DFT results

With MACE-MPA-0 (machine-learned potential), we obtain for Al₃PAsSb (C222₁) a G_VRH of 35.92 GPa, a polycrystalline Young's modulus (Hill) of 92.91 GPa, a polycrystalline Poisson's ratio ν (Hill average) of 0.293, a Vickers hardness (empirical model) of 5.424 GPa, an isotropic aggregate VP of 5.893 km s⁻¹ and a shear sound speed (polycrystalline) of 3.186 km s⁻¹. Calculations on Nb₃Mo₂CrC₂N₄ (Cm) with PET-OMat-S (machine-learned potential) yield a G_VRH of 161.5 GPa, a polycrystalline Young's modulus (Hill) of 405.4 GPa, a highest Γ-point phonon frequency of the simulation cell of 671.1 cm⁻¹, a ΔH_mix relative to Nb₃Mo₂CrN₆ (C2/m) and Nb₃Mo₂CrC₆ (C2/m) of -11.49 meV per atom, a polycrystalline Poisson's ratio ν (Hill average) of 0.255 and an isotropic aggregate VP of 7.917 km s⁻¹. Calculations on CoNi₂Al₂ (R-3m) with EAM (force field) yield a G_VRH of 58.67 GPa, a polycrystalline Young's modulus (Hill) of 156.4 GPa, a C11 of 212.4 GPa, a C12 of 105.4 GPa, a C13 of 112.1 GPa and a C33 of 360.4 GPa. With HSE06 hybrid DFT, we obtain for cesium pentafluoroaluminate (P4/mmm) a G_VRH of 14.94 GPa, a polycrystalline Young's modulus (Hill) of 37.69 GPa, a C11 of 47.34 GPa, a C12 of 5.58 GPa, a C13 of 16.75 GPa and a C33 of 74.87 GPa. With r2SCAN meta-GGA, we obtain for AlB₂PAs₂ (Imm2) a G_VRH of 90.22 GPa, a polycrystalline Young's modulus (Hill) of 215.4 GPa, a polycrystalline Poisson's ratio ν (Hill average) of 0.194, an isotropic aggregate VP of 7.686 km s⁻¹, a shear sound speed (polycrystalline) of 4.736 km s⁻¹ and an elastic Debye temperature θD of 620.1 K. Calculations on Sc6Sb2P (P-62m) with PET-OMat-S (machine-learned potential) yield a G_VRH of 50.10 GPa, a polycrystalline Young's modulus (Hill) of 124.7 GPa, a C11 of 146.1 GPa, a C12 of 52.87 GPa, a C13 of 52.62 GPa and a C33 of 126.3 GPa. Calculations on Ag₅Cu (Cm) with PET-MAD-S 1.6 (machine-learned potential) yield a G_VRH of 28.73 GPa, a polycrystalline Young's modulus (Hill) of 77.88 GPa, a polycrystalline Poisson's ratio ν (Hill average) of 0.356, an isotropic aggregate VP of 3.559 km s⁻¹, a shear sound speed (polycrystalline) of 1.685 km s⁻¹ and an elastic Debye temperature θD of 221.8 K. With PET-OMAD-S (machine-learned potential), we obtain for Ag12Sn2BiSb (I4/mmm) a G_VRH of 24.95 GPa, a polycrystalline Young's modulus (Hill) of 68.56 GPa, a highest Γ-point phonon frequency of the simulation cell of 152.2 cm⁻¹, a ΔH_mix relative to Ag₆SnSb (P4/mmm) and Ag₆SnBi (P4/mmm) of 1.381 meV per atom, a polycrystalline Poisson's ratio ν (Hill average) of 0.374 and an isotropic aggregate VP of 3.454 km s⁻¹. With PET-OMAD-S (machine-learned potential), we obtain for YScTa₂Ir₄SbP₃ (Pm) a G_VRH of 55.69 GPa, a polycrystalline Young's modulus (Hill) of 149.2 GPa, a highest Γ-point phonon frequency of the simulation cell of 317.6 cm⁻¹, a ΔH_mix relative to YScTa₂Ir₄Sb₄ (Pm) and YScTa₂Ir₄P₄ (Pm) of 16.20 meV per atom, a polycrystalline Poisson's ratio ν (Hill average) of 0.339 and an isotropic aggregate VP of 4.533 km s⁻¹. Calculations on Nb₂VCr (Cmmm) with MACE-MPA-0 (machine-learned potential) yield a G_VRH of 28.16 GPa, a polycrystalline Young's modulus (Hill) of 80.60 GPa, a C11 of 329.9 GPa, a C12 of 128.1 GPa, a C13 of 132.0 GPa and a C33 of 312.5 GPa. With MACE-MPA-0 (machine-learned potential), we obtain for CaEuPBr (P2/m) a G_VRH of 23.19 GPa, a polycrystalline Young's modulus (Hill) of 58.18 GPa, a highest Γ-point phonon frequency of the simulation cell of 263.2 cm⁻¹, a ΔH_mix relative to Eu₂PBr (R-3m) and Ca₂PBr (R-3m) of 7.616 meV per atom, a polycrystalline Poisson's ratio ν (Hill average) of 0.254 and an isotropic aggregate VP of 4.022 km s⁻¹. Calculations on ordered SrPd₂In₀.₅Ga₀.₅ (C2/c) with PET-OMat-S (machine-learned potential) yield a G_VRH of 21.33 GPa, a polycrystalline Young's modulus (Hill) of 55.76 GPa, a highest Γ-point phonon frequency of the simulation cell of 208.4 cm⁻¹, a ΔH_mix relative to SrPd₂In (Pmmn) and SrPd₂Ga (Pmmn) of 2.068 meV per atom, a polycrystalline Poisson's ratio ν (Hill average) of 0.307 and an isotropic aggregate VP of 3.331 km s⁻¹. Calculations on BaGe₇P₁₂ (R-3) with SG4 yield a G_VRH of 35.37 GPa, a polycrystalline Young's modulus (Hill) of 84.18 GPa, a C11 of 107.3 GPa and a C12 of 20.32 GPa. With PET-MAD-S 1.6 (machine-learned potential), we obtain for MgY₂Zn₄ (C2/m) a G_VRH of 32.97 GPa, a polycrystalline Young's modulus (Hill) of 83.95 GPa, a polycrystalline Poisson's ratio ν (Hill average) of 0.273, an isotropic aggregate VP of 4.375 km s⁻¹, a shear sound speed (polycrystalline) of 2.444 km s⁻¹ and an elastic Debye temperature θD of 298.8 K. With PET-OMat-S (machine-learned potential), we obtain for Pd₃AuBi₂Sb₆ (R-3) a G_VRH of 20.99 GPa, a polycrystalline Young's modulus (Hill) of 57.66 GPa, a C11 of 101.2 GPa, a C12 of 59.31 GPa, a C13 of 65.97 GPa and a C33 of 101.5 GPa. With PET-OMAD-S (machine-learned potential), we obtain for NbTi2SiC4 (P3m1) a G_VRH of 67.16 GPa, a polycrystalline Young's modulus (Hill) of 178.8 GPa, a C11 of 278.3 GPa, a C12 of 127.7 GPa, a C13 of 122.3 GPa and a C33 of 287.3 GPa. Calculations on Hg4Se3S (Cm) with DFT (PBEsol) yield a G_VRH of 14.19 GPa, a polycrystalline Young's modulus (Hill) of 39.06 GPa, a highest Γ-point phonon frequency of the simulation cell of 239.2 cm⁻¹, a ΔH_mix relative to HgSe (P63mc) and HgS (P63mc) of 4.393 meV per atom, a polycrystalline Poisson's ratio ν (Hill average) of 0.377 and an isotropic aggregate VP of 3.002 km s⁻¹. Calculations on Nb₄Mn₅Al (P4/mmm) with MACE-MPA-0 (machine-learned potential) yield a G_VRH of 83.80 GPa, a polycrystalline Young's modulus (Hill) of 219.9 GPa, a C11 of 329.7 GPa, a C12 of 134.0 GPa, a C13 of 122.2 GPa and a C33 of 338.2 GPa. Calculations on ordered Cd₀.₂Hg₀.₈Se₀.₂Te₀.₈ (P1) with PET-MAD-S 1.6 (machine-learned potential) yield a G_VRH of 12.18 GPa, a polycrystalline Young's modulus (Hill) of 33.15 GPa, a highest Γ-point phonon frequency of the simulation cell of 166.8 cm⁻¹, a ΔH_mix relative to Cd₅SeTe₄ (I-4) and Hg₅SeTe₄ (I-4) of -0.825 meV per atom, a polycrystalline Poisson's ratio ν (Hill average) of 0.361 and an isotropic aggregate VP of 2.773 km s⁻¹. Calculations on SnGe₄Si (Cm) with DFT (PBEsol) yield a G_VRH of 42.39 GPa, a polycrystalline Young's modulus (Hill) of 104.1 GPa, a polycrystalline Poisson's ratio ν (Hill average) of 0.228, a Vickers hardness (empirical model) of 6.401 GPa, an isotropic aggregate VP of 4.890 km s⁻¹ and a shear sound speed (polycrystalline) of 2.904 km s⁻¹. With SevenNet-0 (machine-learned potential), we obtain for In₂BiSe₃S (C2/m) a G_VRH of 8.26 GPa, a polycrystalline Young's modulus (Hill) of 23.35 GPa, a highest Γ-point phonon frequency of the simulation cell of 210.1 cm⁻¹, a polycrystalline Poisson's ratio ν (Hill average) of 0.413, an isotropic aggregate VP of 3.131 km s⁻¹ and a shear sound speed (polycrystalline) of 1.202 km s⁻¹. Calculations on Li₄NbSnF₁₂ (C2/m) with PET-MAD-S 1.6 (machine-learned potential) yield a G_VRH of 43.91 GPa, a polycrystalline Young's modulus (Hill) of 107.0 GPa, a highest Γ-point phonon frequency of the simulation cell of 577.7 cm⁻¹, a ΔH_mix relative to Li₂SnF₆ (P-31m) and Li₂NbF₆ (P-31m) of -9.110 meV per atom, a polycrystalline Poisson's ratio ν (Hill average) of 0.219 and an isotropic aggregate VP of 5.483 km s⁻¹. With DFT (PBEsol), we obtain for CsCuO (I4/mmm) a G_VRH of 9.08 GPa, a polycrystalline Young's modulus (Hill) of 24.51 GPa, a C11 of 43.59 GPa, a C12 of 19.86 GPa, a C13 of 16.59 GPa and a C33 of 51.42 GPa. With MACE-MPA-0 (machine-learned potential), we obtain for Cr₂AuSe₄ (Fd-3m) a G_VRH of 6.32 GPa, a polycrystalline Young's modulus (Hill) of 18.31 GPa, a C11 of 61.40 GPa, a C12 of 59.74 GPa, a C44 of 17.26 GPa and a polycrystalline Poisson's ratio ν (Hill average) of 0.449.